First-principles data

| compound | system | functional | remark | BDE at 0 K [eV] |
|---|---|---|---|---|
| Br atom loss from gaseous AlHBr to form AlH | - | r²SCAN-D4//ωB97X-D3(BJ) | not checked against measurements | 3.35 |
| gas-phase dissociation AlH(NEtMe) → AlH + NEtMe | - | CCSD(T)//ωB97X-D3(BJ) | not checked against measurements | 2.47 |
| the gas-phase dissociation BH(OEt) → BH + OEt | - | ωB97M-V//ωB97X-D3(BJ) | not checked against measurements; a structure keeps a stray imaginary mode | 4.98 |
| gas-phase dissociation Rh(NH2)(chd) → Rh(NH2) + chd | chd: 1,3-cyclohexadiene | ωB97M-V//ωB97X-D3(BJ) | not checked against measurements | 2.66 |